Calculated properties

Formula; Symmetry; Case; Method; Remark; Result
Ga-Zn-O in the amorphous phase (Ga:Zn at. ratio 1:5); -; "O atom (bonded to 1 Ga and 3 Zn; 2.14 Å from the defect) at interstitial H (charge -1; as a hydroxyl; nearest metals Zn at 2.4 Å, Zn at 2.4 Å, Zn at 2.5 Å, Ga at 2.6 Å and Zn at 2.8 Å)"; HSE06 on r²SCAN geometries; "such values missed their lab check; a learned potential made the glass; metals trap two of the electrons, and in HSE06 such forms are almost never as stable as charge +1"; ¹⁷O C_Q 2.61 MHz
atomic P on the Rh(100) surface; -; 1.7 P atoms/nm², most stable site; rev-vdW-DF2; -; "largest host-lattice atomic displacement u_max 0.09 Å; E_strain(host) 0.14 eV"
hydroxylated monoclinic HfO2(-111), with 2.3 terminal OH and 2.3 bridging OH per nm²; -; "surface O atom (bonded to Mo of the adsorbate; accepting an H bond from O; 0.9 Å above the adsorbate-free surface's top heavy atom) beside the adsorbed product of the step O-MoCl4* + H2O → O-MoCl3(OH)* + HCl (earlier: MoCl5 binds at O-H and loses Cl as HCl), coverage 0.76 per nm²"; r²SCAN on r²SCAN+rVV10 geometries; the product may have lower forms; "O Bader charge (ground state) -0.82 e; q_Bader(O) with the core hole (hole charge included) -0.56 e"
In-Ga-O in the amorphous phase (In:Ga at. ratio 3:1); -; "O atom (neighbours In at 2.11 Å (which has 5 O), In at 2.23 Å (5 O), In at 2.25 Å (6 O), In at 2.30 Å (6 O); 3.38 Å from the defect) at an O vacancy holding one H (charge +1; as H on metal; the missing O was bonded to 4 In; nearest metals In at 2.2 Å, In at 2.3 Å, In at 2.3 Å, In at 2.4 Å and In at 3.6 Å)"; r²SCAN; "not checked against measurements; a learned potential made the glass; without the cell's charged background, about 0.2 eV higher per unit of positive charge; with the core hole its sign may differ"; "O 1s XPS binding energy shift (initial-state approximation) referenced to the mean of all O sites in the defect-free film 0.46 eV; O 1s binding energy shift without final-state effects, relative to the same atom in the absence of the defect 0.55 eV"
silicon carbide; #216; N_C substitutional defect at a 30° Shockley partial with C core, Burgers vector 1/6⟨112⟩, line along ⟨110⟩, glide plane (111), core structure: glide set, with its core atoms paired along the line, one defect per 12.3 Å of line; r²SCAN; not checked against measurements; charge transition level ε(0/-1) at the dislocation core, relative to the bulk VBM 1.40 eV
Sb atom dissolved interstitially in amorphous La2O3; -; charge +3, Fermi level at the gap centre, ⟨lowest-energy site⟩ averaged over the simulation cells; PBEsol on r²SCAN geometries; "not checked against measurements; a learned potential made the glass; the glass settled further in some cells; this method may prefer other sites"; "heat of solution relative to bulk Sb -0.62 eV; solution energy (atomic Sb reference) -3.72 eV"
polar Pca2₁ phase of Hf0.5Zr0.5O2 with 3.12 cat.% La and H on 1.56% of anion sites; -; σ = 0, Zr16Hf15LaO63H SQS (one configuration), homogeneous P reversal through Pbcm, O anions traversing the metal planes; GGA-PBEsol; not checked against measurements; "energy barrier for polarization reversal 147.5 meV per formula unit; ΔE between final and initial polarization states, E_final − E_initial, with dopants kept on their original sites 0.8 meV per formula unit; half the switched polarization along c 66.5 μC cm⁻²"
reaction 2 Co(iPr-amd)2(g) + SiCl4(g) → Co2Si(s) + 4 CH3CH(CH3)NC(CH3)NC(CH3)CH3(g) + 4 HCl(g); -; iPr-amd: N,N'-diisopropylacetamidinate; ωB97M(2) with measured sublimation enthalpies and rev-vdW-DF2's formation energy of the solid; the same calculation in ωB97M-V missed its lab check; enthalpy change of the reaction at 298 K 4.01 eV
H interstitial near the a-SiO2/β-Ga2O3(-201) interface; -; 0.1 Å into the β-Ga2O3 from interface 2, bonded to 1 O at charge +1, bonded to 1 Ga at charge -1; TASK; "one site in one model; the H stays a proton, with its electrons on the stack's own atoms; its depth differs with its charge; the same calculation in HSE06 missed its lab check"; effective correlation energy U for defect charge q = 0 -3.31 eV
amorphous In-Ga-Zn oxide (In:Ga:Zn = 4:1:1); -; "O atom (bonded to 2 In, 1 Ga and 1 Zn; 3.12 Å from the defect) at an O vacancy (charge +2; the missing O was bonded to 3 In and 1 Ga; nearest metals Ga at 2.3 Å, In at 2.6 Å, In at 2.6 Å, In at 2.6 Å and Zn at 2.7 Å)"; HSE06 on r²SCAN geometries; "such values missed their lab check; a learned potential made the glass"; ¹⁷O C_Q -2.46 MHz
Ga-Zn-O in the amorphous phase (Ga:Zn at. ratio 1:2); -; "O atom (bonded to 1 Ga and 3 Zn; 2.76 Å from the defect) at an O vacancy with one H 3.9 Å away (charge -1; as H on metal; the missing O was bonded to 1 Ga and 3 Zn; the metals nearest to the vacant site are Zn at 1.5 Å, Zn at 1.6 Å, Zn at 1.8 Å, Zn at 2.0 Å and Zn at 3.3 Å)"; LAK on r²SCAN geometries; "such values missed their lab check; a learned potential made the glass; metals trap two of the electrons, and in HSE06 such forms are almost never as stable as charge +1"; ¹⁷O C_Q -1.77 MHz
O3 on SH/H-terminated Ge(100)-(2×1), one of each per dimer, with the SH groups all on one side of the dimer row; -; coverage 0.78 per nm², reacted: split into O2 (on Ge) and O (on Ge), 1 O-O bond opened; rev-vdW-DF2//r²SCAN+rVV10; "not checked against measurements; other products may be lower"; adsorption energy of the reacted state relative to the gas-phase molecule (negative if exothermic) -5.20 eV
Ga-Zn-O in the amorphous phase (Ga:Zn at. ratio 1:1); -; "H atom (neighbours Ga at 1.56 Å (which has 2 O), Ga at 1.96 Å (4 O); nearest O at 2.30 and 2.50 Å) at an O vacancy with one H 2.5 Å away (charge 0; as H on metal; the missing O was bonded to 1 Ga and 2 Zn; the metals nearest to the vacant site are Ga at 1.6 Å, Zn at 1.7 Å, Zn at 2.3 Å, Ga at 3.2 Å and Ga at 3.4 Å)"; LAK on r²SCAN geometries; "a learned potential made the glass; this form is never the stable one in HSE06"; s-orbital spin population in the atom's PAW sphere 0.037 electrons
initially clean Mo(110) with 14.3 S atoms added per nm²; -; recoil ejection of S from the surface, outermost S atom with 1 S-Mo bond to the surface, recoil along the outward surface normal, 0.84 nm² cell, 0 K; RPBE on r²SCAN geometries; the same calculation in r2SCAN missed its lab check on differences between elements' cohesive energies; vertical dissociation energy for removing a neutral sulfur atom at fixed geometry 4.46 eV
surface-fluorinated α-Al2O3(0001), 10.2 F nm⁻²; -; ligand transfer F* + B(CH3)3 → CH3* + BF(CH3)2, which hands CH3 to a top Al atom (originally bonded to 2 O and 2 F), 1.37 nm² surface cell; transition-state theory on RPBE//r²SCAN+rVV10; "r2SCAN+rVV10 missed its lab check on barriers; the starting site has a lower form"; "log10 of the rate of passing over the activation barrier in s⁻¹ per available site, gas reactant at 1 Torr, 150 °C -12.0; log10 of the rate of passing over the activation barrier in s⁻¹ per available site, gas reactant at 1 Torr, 250 °C -9.7; log10 of the rate of passing over the activation barrier in s⁻¹ per available site, gas reactant at 1 Torr, 350 °C -8.1"
migration of the H atom deeper into Mo3Si at its Si-terminated (110) surface; -; depth window 0–2.15 Å → 2.15–4.3 Å for the most weakly bound of 10.3 H nm⁻² (7/cell), between the most stable sites of each window, other adatoms on the surface, no tunneling; BEEF-vdW + harmonic transition-state theory on rescaled rev-vdW-DF2 geometries and vibrations; not checked against measurements; "lg(k/s⁻¹) at 200 °C 4.9; lg(k/s⁻¹) at 300 °C 6.4; lg(k/s⁻¹) at 400 °C 7.4"
bilayer of ZrSSe (S-Zr-Se from the bottom) in AbC AbC stacking; -; stacking listed bottom to top, anions in uppercase; HSE06 on r²SCAN+rVV10 geometries; not checked against measurements; "absolute Γ-point VBM position (referenced to the vacuum above) -6.476 eV; layer-resolved VBM weight (layer 1, numbered bottom to top) 24 %; layer-resolved VBM weight (layer 2, numbered bottom to top) 76 %; E_CBM at M w.r.t. the vacuum above the top surface -5.084 eV; CBM weight on layer 1 from the bottom 70 %; CBM weight on layer 2 from the bottom 30 %"
titanium carbide; #225; I bound to the Ti vacancy, I coordinated by 6 C, vacancy formation energy included, I from HI releasing H2, removed Ti referenced to elemental Ti; r²SCAN; not checked against measurements; "dissolution energy neglecting zero-point vibrations 10.40 eV; E_sol (with ZPE) 10.42 eV"
Ir(111) (clean); -; "band of the bend of CH bonded to two C and Ru (the 5th highest in wavenumber of 5 such; 3 modes per cell) at the reacting site after the step Ru(EtCp)2 → C14H17Ru* + H* (Ru(EtCp)2 dissociates at a C-H bond of an ethyl's CH3), cell area 1.0 nm²"; r²SCAN+rVV10; the product may have lower forms; relative weight of the specified vibration in the band 77 %
rock-salt magnesium oxide; -; nitrogen substitutional on oxygen paired with a nitrogen substitutional on oxygen, charge +2, spin 1, about D2h symmetry, nucleus: N with 1 N at 1.30 Å and 4 Mg at 2.03 to 2.32 Å, part of the defect and with the most spin, mean of 2 alike; HSE06; -; PAW-sphere p spin population of the atom 0.554 electrons
amorphous In-Ga oxide (In:Ga = 1:2); -; "In atom (bonded to 5 O; to 6 O without the defect; 2.49 Å from the defect) at an O vacancy (charge +2; the missing O was bonded to 2 In and 1 Ga; nearest metals Ga at 2.0 Å, In at 2.1 Å, In at 2.5 Å, In at 3.0 Å and In at 3.2 Å)"; r²SCAN; "such values missed their lab check, which had only other elements; a learned potential made the glass"; "¹¹⁵In quadrupolar coupling constant C_Q 348 MHz; quadrupolar asymmetry 0.47"
H2 adsorbed on Al/Rh-terminated RhAl(110) precovered with 13.8 H per nm²; -; 1.01 nm² cell; RPBE//rev-vdW-DF2; "the same calculation in rev-vdW-DF2 missed its lab check on clean surfaces; it may split as it lands; it binds differently on the clean surface"; ΔE_ads relative to the clean surface (positive = weaker adsorption) 0.31 eV
ordered Hf0.5Zr0.5O2; #7; carbon substitutional on oxygen paired with a fluorine substitutional on oxygen, polar orthorhombic phase, Hf and Zr in alternate (001) planes, charge -2, spin 1/2, on the O site with 1 Hf and 2 Zr at a mean 2.11 Å and the O site with 2 Hf and 2 Zr at a mean 2.19 Å, about C1 symmetry, nucleus: Zr with 6 O at 2.11 to 2.43 Å and 1 F at 2.14 Å, with the most spin; DD-PBE0 on HSE06 geometries; "hardly checked against measurements for such a metal; much of the isotropic part may be the PAW potential's error; the isotropic part is numerically unsure by about 3 MHz; the orbital term is left out, and may be large; the isotropic part lacks core polarization"; a_iso(⁹¹Zr) 81.2 MHz
bare Cu(110); -; ordered monolayer of the carboxylic acid C9H18O2 (R-COOH → RCOO* + ½ H2, R = octyl), 5.58 molecules per nm², 1 per cell; r²SCAN+rVV10 on rev-vdW-DF2 geometries; "not checked against measurements; a thicker slab binds a little more weakly"; monolayer formation energy per molecule from the uncoated substrate and the vapor (negative values favorable) -2.00 eV
cubic diamond (carbon); -; substitutional boron paired with substitutional boron, charge -1, spin 1/2, about D3d symmetry, nucleus: C with 4 C at 1.54 Å, 4.95 Å from the atom with the most spin, mean of 6 alike; r²SCAN on HSE06 geometries; in a test radical the isotropic part was over 25% off the all-electron value; "carbon-13 contact hyperfine coupling 2.20 MHz; dipolar part of the ¹³C hyperfine interaction, (A∥ − A_iso)/2 0.62 MHz"
In-Zn-O in the amorphous phase (In:Zn at. ratio 1:2); -; "Zn atom (bonded to 5 O; to 4 O without the defect; 3.44 Å from the defect) at an O vacancy (charge +2; the missing O was bonded to 2 In and 2 Zn; nearest metals Zn at 2.2 Å, In at 2.5 Å, Zn at 2.6 Å, In at 2.6 Å and Zn at 3.3 Å)"; r²SCAN; "such values missed their lab check; a learned potential made the glass"; "C_Q(⁶⁷Zn) -7.8 MHz; quadrupolar asymmetry 0.54"
rhombohedral perovskite lanthanum aluminate; -; hafnium substitutional on aluminum paired with the hydrogen interstitial, charge 0, atom: O with 1 Al at 1.85 Å, 1 Hf at 2.02 Å and 4 La at 2.55 to 3.00 Å, 2.0 Å from the defect; r²SCAN; -; "net Bader charge on O in the ground state -1.45 e; change in O Bader charge relative to the perfect crystal 0.10 e"
(111) tungsten disilicide surface; #139; Si atom 0.96 Å below the outermost atom of a relaxed 16.3 Å thick C11b slab, (1×1) surface unit cell, cleaved between layers 0.37 Å apart, silicon-terminated top and bottom; r²SCAN; -; "outward displacement from the ideal bulk position -0.04 Å; in-plane shift Δr∥ from the bulk lattice site 0.04 Å; QTAIM atomic charge -0.20 e; shortest Si-Si interatomic distance 2.336 Å"
In-Ga-Zn oxide (amorphous, 1:2:1 metal atomic ratio); -; O atom (neighbours Ga at 1.82 Å (which has 4 O), Ga at 1.86 Å (4 O), In at 2.18 Å (5 O)), non-defective cell, melt-quench realization 5, spectrum broadened by 1 eV, photon energies calibrated using the experimental ZnO peak; r²SCAN with a full core hole; "such values missed their lab check; a learned potential made the glass"; "X-ray absorption onset E_onset at the O K edge (0.25 Mb criterion) 532.79 eV; O K-edge XAS centroid (528–548 eV) 538.57 eV; energy position of peak 1 of 2 in the O K-edge X-ray absorption near-edge structure 534.5 eV; hν at the 2nd of 2 O K-edge absorption maxima 541.6 eV"
TaAl3; I4/mmm; D022 structure, in tension along [101], other stresses relaxed; r²SCAN; -; "strain energy at 1% tensile strain 1.3 meV/atom; strain energy at 2.5% tensile strain 8.0 meV/atom; strain energy at 5% tensile strain 29.8 meV/atom; strain energy at 7.5% tensile strain 62.5 meV/atom; strain energy at 10% tensile strain 103.3 meV/atom; strain energy at 12.5% tensile strain 149.3 meV/atom"
cubic yttrium oxide; -; vanadium substitutional on yttrium, at the Y site with 6 O neighbors (average distance 2.28 Å), spin moment 1 μB in the +1 charge state and 2 μB in the 0 charge state; DD-r²SCAN + one-dimensional multiphonon theory with HSE06 coupling; "a real capture probably passes through an excited state; the carrier changes its orbital on the way; the host also self-traps holes; from an extrapolated curve; such values missed their lab check badly, and real capture can be far faster"; hole capture cross section by direct multiphonon emission at 300 K for the defect in charge state 0 9.3e-20 cm²
substitutional phosphorus on an tantalum site in a-TaC; -; average over sites; RPBE on r²SCAN geometries; "not checked against measurements; a learned potential made the glass; some hops don't start from their lowest state; sites were chosen for an easy hop of the host's atom"; vacancy-mediated migration barrier into an adjacent Ta vacancy 0.56 eV